diamond cubic Si [Fd-3m], interstitial Ru, charge +1, spin 1/2, about D2d symmetry, nucleus: Ru with 10 Si at 2.44 to 2.77 Å, part of the defect and with the most spin
functional: PBEsol on HSE06 geometries
remark: transition-metal guests' couplings missed their lab check; the orbital term is left out, and may be large
A_iso(¹⁰¹Ru): 22.5 MHz
¹⁰¹Ru uniaxial hyperfine parameter (A∥ − A_iso)/2: -12.5 MHz

m-hafnium dioxide, Ru(Hf), charge +1, spin 3/2, about C1 symmetry, nucleus: Ru with 6 O at 1.87 to 2.06 Å, part of the defect and with the most spin
functional: DD-PBE0 on HSE06 geometries
remark: transition-metal guests' couplings missed their lab check; the orbital term is left out, and may be large
A_iso(¹⁰¹Ru): 68.9 MHz
¹⁰¹Ru uniaxial hyperfine parameter (A∥ − A_iso)/2: -2.25 MHz